Calculated properties

PBEsol gives neutral V_K in KH2OBr3 in Pc (28-atom supercell) a maximum change in position of a host atom of 1.077 Å. PBEsol predicts that neutral Li_i in beta-Mg2SiO4 (28-atom supercell) has a maximum change in position of a host atom of 0.142 Å. PBEsol predicts that neutral N_i in AlGaN2 in R-3m (32-atom supercell) has a maximum change in position of a host atom of 0.631 Å. PBE predicts that a neutral O interstitial in SiO2 in I-4 (36-atom cell) has a maximum change in position of a host atom of 1.074 Å. PBEsol predicts that neutral B_i in Al12Nb in Im-3 (26-atom supercell) has a maximum change in position of a host atom of 0.319 Å. PBE gives neutral O_i in Ti2SrBaO6 in Amm2 (30-atom supercell) a maximum change in position of a host atom of 0.956 Å. PBE gives neutral In_i in GaIn2N3 in P3m1 (36-atom supercell) a maximum change in position of a host atom of 1.994 Å. r2SCAN predicts that neutral H_i in NaCl-type PaN (32-atom supercell) has a maximum change in position of a host atom of 0.100 Å. r2SCAN predicts that neutral O_i in Re2C in P6_3/mmc (24-atom supercell) has a maximum change in position of a host atom of 0.133 Å. PBE gives neutral O_i in alpha-NaFeO2-type InNaO2 (biaxial ε∥ = +2.4%, (0001) plane in the ordered lattice's basis, cell size 28 atoms) a maximum change in position of a host atom of 0.577 Å. PBEsol predicts that a neutral O interstitial in Sn2Si3 in Cm (30-atom cell) has a maximum change in position of a host atom of 1.803 Å. PBEsol gives neutral Cu_i in GeS in R3m (32-atom supercell) a maximum change in position of a host atom of 0.328 Å. PBE predicts that a neutral H interstitial in WMo3N4 in P-6m2 (32-atom cell) has a maximum change in position of a host atom of 0.088 Å. PBE gives a neutral As interstitial in Sb3As in R-3m (under +1.5% of biaxial strain in the (0001) plane, 32-atom cell) a maximum change in position of a host atom of 1.095 Å. LDA gives neutral H_i in rutile HfO2 in P4_2/mnm (24-atom supercell) a maximum change in position of a host atom of 0.386 Å. r2SCAN gives a neutral He interstitial in Sc2BC2 in I4/mmm (25-atom cell) a maximum change in position of a host atom of 0.147 Å. PBE gives neutral Ta_i in Ta2N in P-31m (27-atom supercell) (remark: doubtful: the result may have an error that comes from the set-up or the analysis) a maximum change in position of a host atom of 1.939 Å. PBE gives neutral H_i in Cd5MgS3Se3 in P3m1 (36-atom supercell) a maximum change in position of a host atom of 0.614 Å. PBEsol predicts that neutral Si_i in GeSi3 in Amm2 (biaxially strained by +0.75% in the (11-20) plane, cell of 32 atoms) has a maximum change in position of a host atom of 2.259 Å. r2SCAN gives neutral Cu_i in BCT-ZnO (32-atom supercell) a maximum change in position of a host atom of 0.474 Å. PBE predicts that neutral N_i in rutile TiO2 in P4_2/mnm (24-atom supercell) has a maximum change in position of a host atom of 0.686 Å. r²SCAN+D3(BJ) predicts that neutral O_i in WMoS4 in P-6m2 (24-atom supercell) has a maximum change in position of a host atom of 0.750 Å. PBE predicts that neutral F_i in Al5InAs6 in P-3m1 (36-atom supercell) has a maximum change in position of a host atom of 2.061 Å. PBE+D3(BJ) predicts that neutral Li_i in BiTeCl in P6_3mc (biaxial ε∥ = -1%, (0001) plane in the ordered lattice's basis, cell size 24 atoms) has a maximum change in position of a host atom of 0.182 Å.